DFT results

r²SCAN+rVV10 run on LaYO2Br2 (space group P4mm) finished: electron mass (in the ab plane) = 0.69 m_e, electron mass (along c) = 5.5 m_e
r²SCAN+rVV10 run on KNbOBr2Cl2 (space group C2) finished: electron mass (at 3° from c) = 0.99 m_e, electron mass (along b) = 8.4 m_e, electron mass (at 3° from the normal to the bc plane) = 15 m_e
r²SCAN+U+rVV10 run on MnHfF6 (manganese hafnium fluoride) (space group C2/m) finished: electron mass (at 2° from [101]) = 0.59 m_e, electron mass (at 2° from [10−1]) = 0.65 m_e, electron mass (along b) = 0.84 m_e
r²SCAN+rVV10 run on CsTl2BS3 (space group P2_1/m) finished: electron mass (along b) = 0.28 m_e, electron mass (at 4° from [101]) = 1.0 m_e, electron mass (at 8° from [10−1]) = 2.5 m_e
r²SCAN+rVV10 run on Pu2H2I3Br (space group P3m1) finished: electron mass (in the ab plane) = 12 m_e
DFT-r2SCAN run on BaCa2Ge3O9 (space group P-1) finished: electron mass (at 9° from [1−10]) = 0.44 m_e, electron mass (at 18° from the normal to the ab plane) = 0.46 m_e, electron mass (at 18° from [111]) = 0.47 m_e
DFT-r2SCAN run on MnPF (space group P-1) finished: electron mass (at 15° from a) = 0.55 m_e, electron mass (at 19° from the normal to the ac plane) = 1.2 m_e, electron mass (at 7° from the normal to the ab plane) = 3.6 m_e
r²SCAN+rVV10 run on TlCeSiS4 (space group P-1) finished: electron mass (along [1−10]) = 37 m_e
DFT-r2SCAN run on Sr2CmSbO6 (space group P2_1/c) finished: electron mass (along b) = 0.40 m_e, electron mass (at 2° from a) = 0.41 m_e, electron mass (at 2° from the normal to the ab plane) = 0.46 m_e
r²SCAN+rVV10 run on CsLiMgPo2 (space group I-4m2) finished: electron mass (in the ab plane) = 0.17 m_e, electron mass (along c) = 0.18 m_e
r²SCAN+U run on HgV4Cl8 (mercury vanadium chloride) (space group C2/m) finished: electron mass (along b) = 5.4 m_e, electron mass (at 18° from the normal to the ab plane) = 6.8 m_e, electron mass (at 18° from a) = 25 m_e
DFT-r2SCAN run on LaPaSi2O8 (space group I-4m2) finished: electron mass (along c) = 7.7 m_e
r²SCAN+rVV10 run on Rb2CaPaSe4 (space group P2/m) finished: electron mass (along b) = 2.9 m_e, electron mass (at 17° from the normal to the bc plane) = 13 m_e, electron mass (at 17° from c) = 38 m_e
DFT-r2SCAN run on BaCdBe2Cl8 (barium cadmium beryllium chloride) (space group R-3) finished: electron mass (in the ab plane) = 1.8 m_e, electron mass (along c) = 1.1 m_e
r²SCAN+rVV10 run on C20H32CdN4O6S2 (space group P-1) finished: electron mass (at 2° from c) = 6.9 m_e
DFT-r2SCAN run on Ba5Pu2O12 (space group P-1) finished: electron mass (at 14° from the normal to the ac plane) = 37 m_e, electron mass (at 13° from a) = 45 m_e